First-principles data

At the r2SCAN+D3(BJ)-ATM level, monoclinic TiS2Br2 [C2/m] (remark: doubtful) shows an εs of 8.3.
According to DFT-PBEsol, tetragonal Cu2Ta2Si2AsP [P4mm] has a ΔHf of -0.38 eV atom⁻¹.
At the DFT-HSE06 level, tetragonal PbAlFe2Mn4 [I4/mmm] (remark: doubtful) shows a cell volume per atom of 16.7 Å^3/atom.
According to DFT-PBEsol, rhombohedral FeCsF6 [R-3m] (on the lattice of CsOsF6) (remark: without LO-TO splitting) has a highest optical phonon frequency at Γ of 664 cm-1.
According to DFT (LDA), hexagonal WTiCAs [P63mc] has a ΔHf of -0.59 eV atom⁻¹.
At the RS-DDH level, rhombohedral CGa4Cl6O [R3m] shows a calculated E_gap of 4.50 eV.
At the r2SCAN0 level, rhombohedral BeRbK3As2 [R3m] (on the lattice of K3RbBeP2) shows a calculated E_gap of 2.58 eV.
At the DFT-HSE06 level, Sr2HgO3 [R-3m] shows a calculated E_gap of 3.68 eV.